Calculated properties

According to transition-state theory on optB88-vdW//r²SCAN+rVV10 (no better than guessing on published processes), the initial uptake of MoCl5 after the inhibitor butanethiol (100 Pa; a full layer wherever it stays) on Mo native oxide (a-MoO₃ model, OH density 4.1 nm⁻²) versus a-SiO₂ (OH density 4.1 nm⁻²) (precursor at 10 Pa) (remark: r2SCAN+rVV10 missed its lab check on sticking probabilities; first steps on ideal surfaces, not a film's selectivity; one patch of a glass that a learned potential made; the limits are for a further step that takes 1 s or no time; the slab has a lower form; this approach missed its lab check on selectivity; uptake on SiO2 may be too low; uptake on oxidised Mo is rough) has a lower limit of log10 of the uptake rate on oxidised Mo over that on SiO2 (250 °C) of -10.2, a lower limit of log10 of the uptake rate on oxidised Mo over that on SiO2 (400 °C) of -11.5, a upper limit of log10 of the uptake rate on oxidised Mo over that on SiO2 (250 °C) of 0.0 and a upper limit of log10 of the uptake rate on oxidised Mo over that on SiO2 (400 °C) of 0.4.